| formula | case | functional | remark | depth of the bulk conduction band minimum below the mean vacuum level of the two faces [eV] |
|---|---|---|---|---|
| slab model of the monoclinic HfO₂ (-111) surface (P21/c, free-standing, 5 cation layers) | 1 O per face in a 44 Å² surface unit cell, each replaced with 2 Cl | r2SCAN+rVV10 | not checked against measurements; the k-mesh can miss a band edge | 3.50 |
| slab model of the monoclinic Hf₀.₅Zr₀.₅O₂ (001) surface (P21/c, free-standing, 6 cation layers) | alternate-plane Hf/Zr ordering, ε_biaxial = +3%, bare surfaces | one-shot HSE06 on r2SCAN+rVV10 orbitals and geometries | not checked against measurements; the k-mesh can miss a band edge | 2.79 |
| a free-standing (010) film of 6 cation layers cut from monoclinic (P21/c) ZrO2 | bare | HSE06 on r2SCAN+rVV10 geometries | not checked against measurements; the k-mesh can miss a band edge | 3.61 |
| free-standing TiO₂(100) thin film (rutile, P42/mnm, 5 cation layers) | clean slab | one-shot HSE06 on r2SCAN+rVV10 orbitals and geometries | not checked against measurements; one-shot gaps come out too wide in this compound; the k-mesh can miss a band edge | 4.58 |